Computed values

O2 adsorbed on Ru(0001) precovered with 1.3 dmbd per nm², 1.59 nm² cell, dmbd: 2,3-dimethylbutadiene by optB88-vdW//rev-vdW-DF2 (remark: the same calculation in rev-vdW-DF2 missed its lab check on clean surfaces; an adsorbed state may be short-lived) → adsorption energy (negative if bound) -2.37 eV